PBEsol gives InYAl2N4 (space group P3m1) an ε(0) of 11.8. PBEsol predicts that MgZnO2 (space group I-42d) (+1.5% biaxial strain in the (001) plane, other dimensions held) has an ε(0) of 7.8. PBEsol gives tetragonal Sn<sub>2</sub>SiGeO<sub>8</sub> (space group I-4m2, #119) an ε(0) of 14.1. r2SCAN+D3(BJ)-ATM predicts that alpha-quartz SiO<sub>2</sub> has an ε(0) of 4.5. In the lab, it shows a static permittivity of 4.5 (hexagonal, at 1 MHz). PBEsol predicts that rhombohedral NaRb<sub>2</sub>Ag<sub>3</sub>BiSb (space group R3m, #160) (remark: doubtful) has an ε(0) of 14.7. PBEsol gives tetragonal Li<sub>2</sub>CN<sub>2</sub> (space group I4/mmm, #139) an ε(0) of 5.1. PBEsol predicts that tetragonal Ba<sub>2</sub>ScAgO<sub>4</sub> (space group P4/mmm, #123) has an ε(0) of 20.6. PBEsol predicts that trigonal AlB<sub>5</sub>N<sub>6</sub> (space group P3m1, #156) (pressurized to 3 GPa) has an ε(0) of 8.0. PBEsol predicts that CsH (space group Pm-3m) (+3% biaxial strain in the (111) plane) has an ε(0) of 16.7. PBEsol predicts that rock salt RbF (uniaxially strained by -1% along [001]) has an ε(0) of 6.7. In the lab, unstrained RbF (Fm-3m) shows a static permittivity of 6.5 (table mostly at 300 K). PBEsol predicts that monoclinic MgGa<sub>2</sub>Se<sub>2</sub>S<sub>2</sub> (space group C2, #5) has an ε(0) of 9.3. PBEsol gives rhombohedral BaP<sub>2</sub>HfO<sub>6</sub> (space group R-3, #148) an ε(0) of 14.7. PBEsol gives tetragonal CuCd<sub>2</sub>AlTe<sub>4</sub> (space group I-42m, #121) (remark: doubtful) an ε(0) of 12.1. r2SCAN predicts that trigonal MgZn<sub>2</sub>O<sub>3</sub> (space group P3m1, #156) (+2.4% axial strain along [11-20] at fixed cross-section) has an ε(0) of 8.2. PBEsol predicts that Mg2SnTe4 (space group I-42m) (remark: doubtful) has an ε(0) of 10.6. PBEsol gives hexagonal ScSeF (space group P6<sub>3</sub>mc, #186) an ε(0) of 16.4.